{"formula": "Al12GeP7As2Sb2", "sg": "P1, triclinic", "case": "middle pair", "xc": "MS1", "remark": "doubtful: it includes the strain energy of another functional's geometry", "energy of the pair relative to the two isolated defects [eV]": 0.103}
{"formula": "ordered Zr1.75Ti0.25Co", "sg": "C2/m, monoclinic", "case": "dopants on nearby sites", "xc": "HSE06", "remark": "doubtful: it includes the strain energy of another functional's geometry", "energy of the pair relative to the two isolated defects [eV]": -0.059}